First-principles data

wurtzite AlN, C–vacancy complex (C_N–Va_N), charge -1, spin 1/2, about Cs symmetry, nucleus: Al with 4 N at 1.87 to 1.89 Å, 5.95 Å from the atom with the most spin by hybrid DFT (HSE06) (remark: the isotropic part lacks core polarization) => ²⁷Al principal hyperfine constant Aii (smallest in magnitude) 18.4 MHz, intermediate-magnitude principal value of the ²⁷Al hyperfine tensor 18.6 MHz, largest-magnitude principal value of the ²⁷Al hyperfine tensor 23.6 MHz
alpha-Al2O3 in R-3c, Mg on Al's site next to a vacancy of Al, charge -1, spin 1/2, about C1 symmetry, nucleus: Al with 6 O at 1.76 to 2.08 Å, 1.92 Å from the atom with the most spin by hybrid DFT (HSE06) (remark: the ground state is unsure; the isotropic part lacks core polarization) => ²⁷Al principal hyperfine constant Aii (smallest in magnitude) -13.2 MHz, intermediate-magnitude principal value of the ²⁷Al hyperfine tensor -17.1 MHz, largest-magnitude principal value of the ²⁷Al hyperfine tensor -17.2 MHz